We ran DD-PBE0 on HSE06 geometries on a substitutional molybdenum dopant (MoSi) in diamond cubic Si [Fd-3m, no. 227] (charge 0, spin 1, about Td symmetry, nucleus: Si with 3 Si at 2.35 Å and 1 Mo at 2.45 Å, 2.45 Å from the atom with the most spin, mean of 4 alike) and found that its site spin magnetisation (Voronoi-cell integration) is 0.013 electrons.